Calculated properties

| crystal | space group | system | functional | remark | result |
|---|---|---|---|---|---|
| Fe$_{10}$O$_{11}$ | P-1 | (100) surface plane, outermost layer O, subsurface Fe and FeO, from the bulk band edges | r2SCAN+U | - | ionization potential 4.26 eV |
| Cd$_2$Zn$_2$Te$_3$Se | C2 | (11-1) surface plane, outermost layer ZnTe, subsurface CdTe, from the bulk band edges | HSE | - | ionization potential 5.79 eV |
| rhombohedral nickel carbide | - | (01-12) surface plane, outermost layer Ni, subsurface Ni and C | r²SCAN | - | work function 4.52 eV |
| YF$_3$ (yttrium fluoride) | - | diffusion of interstitial oxygen, orthorhombic, charge state 0 | CCSD(T) embedded in RPA+ | In earlier runs, with structures that HSE06 relaxed itself, its barrier was 0.74 eV, so r2SCAN's may not suit this or the later methods; this method missed its lab check | migration barrier (in all three dimensions) 0.94 eV |